{"compound": "hydroxylated (010) face of beta-Ga₂O₃ bearing 5.8 terminal and 5.8 bridging OH groups per square nanometer", "system": "surface Ga atom (bonded to 4 O, and to N of the adsorbate; 1.9 Å below the adsorbate-free surface's top heavy atom) beside the adsorbed product of the step OH* + NH3 → NH2* + H2O, coverage = 0.73/nm2", "method": "PBEsol ΔSCF on r2SCAN+rVV10 geometries", "remark": "its lab check passed, but had no case like this; its calibration, in a metal, may not carry over; the product may have lower forms", "E_B(Ga 2p3/2) (adsorbate-free surface E_vac = 0, calibrated to one experimental line) [eV]": 1122.28}